{"compound": "ZrNb5", "space_group": "No. 164", "system": "compare: elements", "method": "RPBE", "RPBE equilibrium volume [Å³ per atom]": 19.20, "formation energy computed using the RPBE functional [eV per atom]": 0.053}
{"compound": "La3RuON4 (1 0 1)", "space_group": "No. 127", "method": "r2SCAN+rVV10", "surface energy [J/m^2]": 0.41}
{"compound": "stannite Cu2CdSiTe4", "space_group": "I-42m", "method": "HSE06+D3", "volume per atom [Å³ per atom]": 26.8}
{"compound": "MgSb(BF4)2F3", "space_group": "R3", "method": "r2SCAN+rVV10", "net magnetization [μB per atom]": 0.00}